Calculated properties

We ran r2SCAN+rVV10 on a (10-10)-oriented Fe₄HfTa surface [P-3m1] and found that its work function is 4.2 eV.
We ran DFT-r2SCAN on O₆PdSr₄ [R-3c] and found that its shear modulus is 56 GPa and its Young's modulus is 142 GPa.
When Li2FeSiS4 [Pmn21] is calculated with DFT-r2SCAN, the density is 2.42 g/cm³, the energy above competing phases is -3 meV/atom and the cohesive energy is 4.08 eV/atom.
When ScTbTe [P4/nmm] (wavelength: 633, thickness: 10) is calculated with PBEsol, for the best-conducting or the mean polarisation (remark: above a zero of ε1 at 0.67 eV that is too damped to count), the energy of the lowest plasmon for the best-conducting or the mean polarisation is 15.13 eV.
When F₂H₄N₂Si [C2/m] is calculated with r2SCAN+D4, the calculated band gap is 6.4 eV.
We ran DFT-r2SCAN on AlBa₂F₁₁Sn₂ [P3₂] and found that its density is 4.81 g/cm³, its energy above competing phases is 48 meV/atom and its cohesive energy is 4.93 eV/atom.
When Ag₃LiPd₂ [Cmmm] is calculated with r2SCAN+rVV10, the volume is 15 Å³/atom.
We ran r2SCAN+rVV10 on CuPt-ordered AsGa₂P and found that its calculated least direct gap is 1.50 eV. As measured, GaP0.5As0.5 (alloy, F-43m) has a smallest direct gap of 2.04 eV (polycrystal, 1e+17 carriers per cm³, 300 K, electroreflectance).
We ran r2SCAN+rVV10 on AlGeSe3 [P-31m] and found that its density is 4.76 g/cm³, its energy above competing phases is 12 meV/atom and its cohesive energy is 3.81 eV/atom.
We ran DFT-r2SCAN on Cd₄MnTe₅ [I-4] and found that its free path beyond which half of the heat is carried at 300 K by the Boltzmann equation in r2SCAN is 239.2 nm and its share of the heat-carrying phonons' scattering that is by four-phonon collisions at 300 K by the Boltzmann equation in r2SCAN is 25.2 %.
When famatinite-type AsCu₃Se₄ is calculated with phonons alone in r2SCAN, at 300 K, the mean free path of electrons at 300 K in r2SCAN, with any correction for spin-orbit coupling is 7.9 nm and the phonon-limited resistivity at 300 K in r2SCAN, with any correction for spin-orbit coupling is 70.37 μΩ cm.
We ran DFT-r2SCAN on Ca3AgZn [Pmc21] and found that its density is 3.40 g/cm³, its energy above competing phases is 4 meV/atom, its cohesive energy is 2.36 eV/atom and its states at Fermi level is 0.58 per eV per atom.
When a (110)-oriented InNdO₄Sr surface [I4mm] is calculated with DFT-r2SCAN, the surface energy is 0.7 J/m2.
We ran DFT-r2SCAN on Ag₂InK₂ [Immm] and found that its density is 4.36 g/cm³, its energy above competing phases is 53 meV/atom, its cohesive energy is 2.01 eV/atom and its states at Fermi level is 0.48 per eV per atom.
When Ho₅S₅Si [C2/m] is calculated with DFT-r2SCAN, the formation energy is -2.1 eV/atom.
We ran r2SCAN with the gap of HSE06, with independent particles on O₁₄Sb₂Sr₃V₃ [P-1] and found that its film's extinction coefficient k at 365 nm is 0.16 and its film's refractive index n at 365 nm is 2.34.